{"formula": "In2Cu2Sb", "sg": "C2/m, #12", "xc": "LDA", "remark": "doubtful: it includes the strain energy of another functional's geometry", "E_f [eV per atom]": 0.10}
{"formula": "Ga3Al3AgSr", "sg": "P4mm, #99", "xc": "rMS-RPBEl", "E_f [eV per atom]": -0.24}
{"formula": "Ba3Si2As4", "sg": "C2/c, #15", "xc": "r²SCAN", "E_f [eV per atom]": -1.00}
{"formula": "Ga4In8Sb9P3", "sg": "Fmm2, #42", "xc": "LDA", "remark": "doubtful: it includes the strain energy of another functional's geometry", "E_f [eV per atom]": -0.12}
{"formula": "Ti2Sn2SSe7", "sg": "Cm", "case": "sheet, 1 layer", "xc": "HSE06+D3(BJ)", "remark": "doubtful: it includes the strain energy of another functional's geometry", "E_f [eV per atom]": -0.67}
{"formula": "GaIr3Y2", "sg": "P63/mmc, #194", "xc": "HSE", "remark": "doubtful: it includes the strain energy of another functional's geometry", "E_f [eV per atom]": -0.95}
{"formula": "Zn2Cu4SiGeS4Te4", "sg": "Amm2, #38", "xc": "TPSS", "remark": "doubtful: it includes the strain energy of another functional's geometry", "E_f [eV per atom]": -0.21}
{"formula": "ZrHf2SSe3Te2", "sg": "Cm, #8", "xc": "PET-OMat-S (machine-learned potential)", "remark": "doubtful: it includes the strain energy of another functional's geometry", "E_f [eV per atom]": -1.21}
{"formula": "Co2Ni3Si10", "sg": "Immm", "xc": "r²SCAN", "E_f [eV per atom]": -0.42}
{"formula": "CrAgO3F", "sg": "C2/m, #12", "xc": "rVV10", "E_f [eV per atom]": -1.61}
{"formula": "CuScBaTe2Se", "sg": "Cmc21, #36", "xc": "r²SCAN", "E_f [eV per atom]": -1.48}
{"formula": "Y2FeIrGa4", "sg": "Amm2", "xc": "GGA-PBEsol", "remark": "not the ground state", "E_f [eV per atom]": -0.60}